DFT results

| crystal | symmetry | case | theory | remark | computed band gap [eV] | experimental value |
|---|---|---|---|---|---|---|
| Cu9In2Ge | I4/mmm | I4/mmm order with 67% unlike pairs | DFT (PBEsol) | - | 0.00 | - |
| C6H16ClN | P31c | at 2 GPa | rVV10 | - | 5.91 | - |
| ScAg3As2O8 | C2/m | +2.4% (100) biaxial strain | DD-PBE0 | - | 3.13 | - |
| KMn2Br7 | Cmmm | - | hybrid DFT (HSE06) | not the ground state | 0.37 | - |
| Hg3Be2Se4Te | Imm2 | - | DFT (r2SCAN) | - | 0.18 | - |
| orthorhombic perovskite YScO3 | - | [001] axis strained uniaxially by -1% | GW (G₀W₀@r²SCAN) | - | 6.84 | YScO3 (amorphous): band gap = 6.0 eV (film) |
| ZnN | F-43m | in the unit cell of CoN | hybrid DFT (HSE06) | - | 0.00 | - |
| Sc2C2N4O | C2/c | - | mTASK | - | 3.85 | - |
| AgLi2AcBi2 | P-3m1 | in the unit cell of NaLi2AcBi2 | hybrid DFT (HSE06) | - | 0.55 | - |
| HgCuO | P2_1/m | - | WC | - | 0.30 | - |
| rhombohedral Bi2Se3 | R-3m | - | DFT-LDA | - | 0.28 | band gap = 0.27 eV (tetradymite, 298 K) |
| Ta7Pd6 | R-3m | in the unit cell of Ta7Ni6 | hybrid DFT (HSE06) | - | 0.00 | - |